Calculated properties

At the r²SCAN level, a defect chalcopyrite zinc gallium selenide(103) slab shows a surface energy σ of 0.53 J/m^2. At the the Wannier-Mott model (on r²SCAN's masses and permittivity) level, LiAlTe2 [I-42d] (remark: by the Wannier-Mott model) shows a computed exciton binding energy included in the optical gap of 0.09 eV. At the r²SCAN level, the (01-13) surface of Ba4CoO4S [P3m1] shows a surface energy σ of 0.46 J/m^2. According to HSE, V₂AsO₆ [#7] has a bulk modulus calculated with the HSE06 hybrid functional of 253 GPa, a modulus of rigidity from HSE06 of 131 GPa and a Young's modulus calculated with HSE06 of 334 GPa.